Calculated properties

| formula | symmetry | case | method | ¹⁷O isotropic hyperfine coupling constant [MHz] | anisotropic part b of the ¹⁷O hyperfine interaction (A∥ = a_iso + 2b) [MHz] | CQ(¹⁷O) [MHz] | atomic spin population (Voronoi partitioning) [electrons] |
|---|---|---|---|---|---|---|---|
| HfSiO4 (hafnium silicate) | I41/amd | Al-Ti pair (Al_Si–Ti_Hf), charge +2, spin 3/2, about C1 symmetry, nucleus: O with 1 Si at 1.63 Å, 1 Hf at 2.27 Å and 1 Ti at 2.30 Å, 4.04 Å from the atom with the most spin | DD-PBE0 on HSE06 geometries | -25.0 | -17.8 | 4.34 | 0.342 |